Simulation summary

According to PBE0-D3(BJ)//ωB97X-D3(BJ), the gas-phase dissociative electron attachment e⁻ + Ni(EtCp)(OH) → Ni(EtCp)⁻ + OH (remark: not checked against measurements; a ground state's spin is unsure) has a 0 K thermochemical limit for the reaction of 3.37 eV.
At the PBE0-D3(BJ)//ωB97X-D3(BJ) level, the gas-phase dissociative ionization e⁻ + NiF(dmamp) → NiF⁺ + dmamp + 2 e⁻ (dmamp: 1-dimethylamino-2-methyl-2-propoxo) (remark: not checked against measurements) shows a 0 K thermochemical limit for the reaction of 13.64 eV.
According to ωB97M-V//ωB97X-D3(BJ), the gas-phase dissociative ionization e⁻ + AlCpH → AlH⁺ + Cp + 2 e⁻ (remark: not checked against measurements) has a 0 K thermochemical limit for the reaction of 10.22 eV.
At the B2GP-PLYP-D3(BJ)//ωB97X-D3(BJ) level, the gas-phase ion-pair formation e⁻ + B(O)Me → BMe⁺ + O⁻ + e⁻ (remark: not checked against measurements) shows a 0 K thermochemical limit for the reaction of 16.55 eV.